We ran HISS on LaCo₃Pd₂ (Cmmm, no. 65) and found that its computed band gap is 0.00 eV.
We ran HSE06+D3(BJ) on TiSn₃S₃Se₅ (P3m1, no. 156) (uniaxial strain ∥ [11̄00]: +1.6%, transverse dimensions constant) (remark: doubtful: the cells may differ in a second way, such as a distortion that only some of them made, so their differences needn't come from the stated change) and found that its computed band gap is 0.99 eV.
When Rb2AuBr (R3m) (on the lattice of Rb2AuI) is calculated with r2SCAN meta-GGA, the computed band gap is 3.05 eV.
When ZrVMo (P3m1, no. 156) is calculated with r2SCAN meta-GGA, the computed band gap is 0.00 eV.
We ran HSE06 hybrid DFT on ordered Ge₀.₇₅Si₀.₂₅ (C2/m, no. 12) and found that its computed band gap is 0.98 eV.
When CaRhNiSi₂ (I4̄m2, no. 119) (under uniaxial strain of -1.2% in the [110] direction) is calculated with HSE06 hybrid DFT, the computed band gap is 0.00 eV.
When WMo2Se2Te4 (P-6m2) (-1.5% biaxial strain in the (0001) plane) is calculated with HSE06 hybrid DFT, the computed band gap is 1.10 eV.
When TaIrSi2 (Pmc21) is calculated with HSE03, the computed band gap is 0.00 eV.
We ran WC on Hf2Al (Amm2) and found that its computed band gap is 0.00 eV.
When Ga₇P₂As₄Sb (R3m, no. 160) (at the lattice parameters of In₇P₂As₄Sb) is calculated with DFT (PBEsol), the computed band gap is 0.00 eV.
When RbAgCdTe₂ (I4̄m2, no. 119) is calculated with HSE06 hybrid DFT, the computed band gap is 1.65 eV.
When AgBSe₂ (Cc, no. 9) is calculated with HSE06 hybrid DFT, the computed band gap is 1.85 eV.
When CuIn₃P₂Te₂ (P4̄m2, no. 115) is calculated with TASK, the computed band gap is 0.69 eV.
When ZnLaPtAu (R3m) is calculated with BEEF-vdW, the computed band gap is 0.00 eV.
When GaSiSb (P3̄m1, no. 164) (at the lattice parameters of GaGeSb) is calculated with r²SCAN+SOC, the computed band gap is 0.00 eV.
When Be₃ZnSe₄ (P4̄3m, no. 215) (pressure: 4 GPa) is calculated with DD-r²SCANH, the computed band gap is 3.91 eV.
When Pb4SSe2Te (R3m) is calculated with DFT-LDA, the computed band gap is 0.40 eV.
When HfV2S4Se2 (P-3m1) (on the lattice of HfZr2S4Se2) is calculated with HISS, the computed band gap is 0.00 eV.
We ran HISS on AgPdSn (Pmc2₁, no. 26) (at the lattice parameters of AgInSn) and found that its computed band gap is 0.00 eV.
We ran DFT-LDA on CsYSe₂ (P3̄m1, no. 164) and found that its computed band gap is 1.65 eV.
We ran mBJ on Al₂S₂Se (Imm2, no. 44) and found that its computed band gap is 2.17 eV.
We ran rev-vdW-DF2 on LaRh₃Ga₂ (P6/mmm, no. 191) and found that its computed band gap is 0.00 eV.
We ran HSE06 hybrid DFT on Cr₃Co₄Ge₂ (P3̄m1, no. 164) (remark: doubtful: the cell isn't fully relaxed) and found that its computed band gap is 0.00 eV.
When AgInS₂ (Pmn2₁, no. 31) is calculated with r²SCAN+D3(BJ)-ATM, the computed band gap is 0.00 eV. As measured, AgInS2 (chalcopyrite, I-42d) has a band gap of 1.87 eV (direct).
When LaYCo (Immm, no. 71) (under uniaxial strain of +1.6% in the [100] direction) is calculated with r²SCAN+rVV10, the computed band gap is 0.00 eV.
When Pb₄CoCuAg₂N₂ (I4/mmm, no. 139) is calculated with HISS, the computed band gap is 0.00 eV.
We ran DD-RSH-CAM on AlBN₂ (Pmn2₁, no. 31) ((100) plane strained biaxially by +1%) and found that its computed band gap is 6.31 eV.
We ran HSE06 hybrid DFT on ordered GaSe₀.₇₅S₁.₂₅ (P1, no. 1) and found that its computed band gap is 1.91 eV.
When Pb₄CdS₅ (R3̄m, no. 166) is calculated with TASK, the computed band gap is 1.47 eV.
We ran GAM on CsScCdBr₆ (P312, no. 149) and found that its computed band gap is 2.91 eV.
We ran HSE06 hybrid DFT on Al₂Tl₂SSe₃ (P3m1, no. 156) and found that its computed band gap is 0.29 eV.
When HfSiO₄ (F4̄3m, no. 216) is calculated with HSE06 hybrid DFT (remark: doubtful: two programs disagree under PBEsol), the computed band gap is 6.35 eV. In the lab, HfSiO4 (amorphous) shows a band gap of 6.0 eV.